r2SCAN+rVV10//rev-vdW-DF2 predicts that the reaction (CH3)2NNH2* → CH3N(CH3)NH* + H* on N-terminated ε-TaN(10-11) (remark: not checked against measurements) has a reaction energy (each species adsorbed separately) of -1.53 eV.